## MgO (Fm-3m), Li on Mg's site next to a vacancy of O, charge 0, spin 1/2, about C4v symmetry
r2SCAN on HSE06 geometries results
net spin on all the Li atoms: 0.07 electrons
net spin on all the Mg atoms: 0.68 electrons
net spin on all the O atoms: 0.25 electrons